Computed values

## A-site-ordered spinel CuInCr4Se8
HSE06 results
ion-clamped dielectric constant: 9.74
refractive index (RI): 3.12
birefringence δ: 0.000
sub-gap reflectivity R: 0.265
electronic dipole polarizability: 53.5 Å³ per formula unit